{"formula": "O vacancy with 2 added H atoms near the amorphous Al2O3/amorphous InGaZn4O7 interface", "case": "within non-crystalline InGaZn4O7, 2.2 Å from interface no. 1", "xc": "DFT (r2SCAN)", "remark": "one site in one model; not checked against measurements", "binding energy (positive if bound) relative to 2 separate atoms of interstitial H 6.9 Å into the amorphous InGaZn4O7 (Fermi level at the CBM of amorphous InGaZn4O7) [eV]": -0.89}